First-principles data

Crystal, Symmetry, Case, Theory, Result
monoclinic Ta5WCN5, Pm, "S-for-N substitution (site 1 of 5), sublattice concentration 1/10", PBEsol, substitutional energy 2.99 eV
AuO, C2/c, -, MACE-MPA-0 (machine-learned potential), volume 16.8 Å3/atom
trigonal NaHgBiF6, P3, -, HSE06, calculated largest energy gap near the Fermi level 4.689 eV; calculated highest occupied to lowest unoccupied eigenvalue gap 4.689 eV
Sc3Ga2N5, -, "thin (001)-oriented layer, around 8 Å thick, {110} surface in the parent cubic setting, substitutional P on the outermost N sites", MVS, electronic density of states near the Fermi level (within about 0.2 eV) 0.204 states/eV per atom